Computed values

At the PBEsol level, Ni2In-type NiMnSi shows a density of states within about 0.2 eV of the Fermi energy of 0.599 states/eV per atom, a spin polarization around the Fermi energy of -7.97 %, a largest atomic spin magnetic moment of 2.274 Bohr magnetons, a magnetocrystalline anisotropy per atom (positive favours an easy axis over an easy plane) of -0.003 meV/atom, a magneto-crystalline anisotropy energy (MAE) per volume (positive values favour an easy axis) of -0.040 MJ/m³ and an orbital magnetic moment of the most magnetic element of 0.011 Bohr magnetons. At the r2SCAN+SOC level, MoPtGa (space group Cmmm) (+2% uniaxial strain along [100]) shows a density of states within about 0.2 eV of the Fermi energy of 0.598 states/eV per atom, a ΔE vs. the undeformed cell of 1.557 meV/atom and an applied uniaxial stress (σ > 0 for tension) of 1.126 GPa.